| crystal | space group | case | method | result |
|---|---|---|---|---|
| (10-10) hexagonal TiPdIn surface | P6₃/mmc | 16.0 Å thin film | r2SCAN | density of states N(E) averaged over approximately EF ± 0.2 eV 0.852 states/eV per atom |
| monoclinic RuPd₃Si₃Ge | Pm | - | optPBE-vdW | volume 15.2 Å^3/atom |